DySbTe3 (R3m); derived from perturbation theory for the dielectric response (r2SCAN); greatest of the three principal refractive indices 4.23; ⟨Z*⟩(Sb) 4.95 e